Crystal, Symmetry, System, Functional, Remark, Result
hexagonal close-packed aluminum, -, -1.6% [0001] uniaxial strain, LDA, -, density of states within about 0.2 eV of the Fermi level 0.416 states/eV per atom; mean Fermi velocity 14.61 10⁵ m/s
NbMnPt4Al2, P4/mmm, -, HSE06, not the ground state, density of states within about 0.4 eV of the Fermi level 0.299 states/eV per atom; spin polarisation near the Fermi level -8.54 %; largest spin moment on one atom 4.304 μB